First-principles data

According to DFT (r2SCAN), YCo4Ge2 (P42/mnm) has a net magnetization of 0.87 μB/atom.

According to DFT (r2SCAN), ordered Y3In0.5Al0.5 (P4/mmm) has an average QTAIM atomic volume of Y of 23.5 Å3, an average QTAIM atomic volume of In of 43.9 Å3 and an average QTAIM atomic volume of Al of 41.2 Å3.